DFT results

Task: estimate the r²SCAN result for GaInV10 (space group C2/m) ((100) biaxial strain, ε = +1%).
Answer: electronic DOS in a window of about ±0.4 eV centered on the Fermi energy 0.938 states/eV per atom, E_strained − E_unstrained 2.717 meV per atom and average in-plane stress (tensile positive) 2.910 GPa

Task: estimate the HSE06 result for ZrWTa2Se8 (space group P3m1).
Answer: electronic DOS in a window of about ±0.4 eV centered on the Fermi energy 0.342 states/eV per atom

Task: estimate the optB86b-vdW result for HfScGe4 (space group Pm).
Answer: electronic DOS in a window of about ±0.4 eV centered on the Fermi energy 0.313 states/eV per atom

Task: estimate the PBEsol result for SnYLa5SiC2 (space group Immm).
Answer: electronic DOS in a window of about ±0.4 eV centered on the Fermi energy 0.546 states/eV per atom, G_VRH 44.61 GPa, VRH-averaged elastic modulus E 110.4 GPa, maximum zone-centre phonon frequency ω_max of the modelled cell 432.0 cm^-1, Poisson's ratio (Hill) 0.237 and longitudinal wave velocity of the polycrystalline aggregate 4.598 km/s

Q: What does r2SCAN+rVV10 give for Ca2La4Sn2CN (space group I4/mmm)?
A: The electronic DOS in a window of about ±0.4 eV centered on the Fermi energy is 0.313 states/eV per atom.

Q: What does PBEsol give for Co6Ti4ScLu (space group I4/mmm) (external pressure of 7.5 GPa)?
A: The electronic DOS in a window of about ±0.4 eV centered on the Fermi energy is 0.941 states/eV per atom, the spin polarisation of the electronic states near the Fermi level is -0.17 % and the maximum spin magnetic moment on a single atom is 0.106 Bohr magnetons.

Task: estimate the HSE06 result for Cd5SnSe5Te (space group P3m1) (keeping the SnGe5Se5Te lattice).
Answer: electronic DOS in a window of about ±0.4 eV centered on the Fermi energy 0.101 states/eV per atom

Task: estimate the rMGGAC result for V4SiGe3 (space group R3) (remark: doubtful: the run may have ended in a false, metastable or unconverged electronic or spin state).
Answer: electronic DOS in a window of about ±0.4 eV centered on the Fermi energy 0.547 states/eV per atom

Q: What does LDA give for Ga2AlZn3Ir6 (space group Immm)?
A: The electronic DOS in a window of about ±0.4 eV centered on the Fermi energy is 0.312 states/eV per atom.

Task: estimate the optPBE-vdW result for NbHfZr2Se8 (space group C2/m) ((100) biaxial strain, ε = -1%).
Answer: electronic DOS in a window of about ±0.4 eV centered on the Fermi energy 0.360 states/eV per atom, E_strained − E_unstrained 1.317 meV per atom and average in-plane stress (tensile positive) -0.795 GPa

Q: What does PBEsol+SOC give for Zn2RhCoHf8 (space group I4/mmm)?
A: The electronic DOS in a window of about ±0.4 eV centered on the Fermi energy is 0.705 states/eV per atom, the maximum spin magnetic moment on a single atom is 0.637 Bohr magnetons and the largest single-atom μ_orb (magnitude) is 0.048 Bohr magnetons.

Q: What does r²SCAN give for BaZn2Bi2 (space group Fmmm)?
A: The electronic DOS in a window of about ±0.4 eV centered on the Fermi energy is 0.252 states/eV per atom.

Task: estimate the r²SCAN result for Sc4AlGa3 (space group Cm).
Answer: electronic DOS in a window of about ±0.4 eV centered on the Fermi energy 0.806 states/eV per atom and maximum zone-centre phonon frequency ω_max of the modelled cell 345.7 cm^-1

Task: estimate the rev-vdW-DF2 result for AuGeBi (space group P3m1).
Answer: electronic DOS in a window of about ±0.4 eV centered on the Fermi energy 0.478 states/eV per atom

Task: estimate the LAK result for Al2Mo3Fe (space group P3m1) (remark: not the ground state; doubtful).
Answer: electronic DOS in a window of about ±0.4 eV centered on the Fermi energy 0.521 states/eV per atom, spin polarisation of the electronic states near the Fermi level 5.65 % and maximum spin magnetic moment on a single atom 2.855 Bohr magnetons

Task: estimate the HSEsol result for CdZnMg3 (space group Cm).
Answer: electronic DOS in a window of about ±0.4 eV centered on the Fermi energy 0.273 states/eV per atom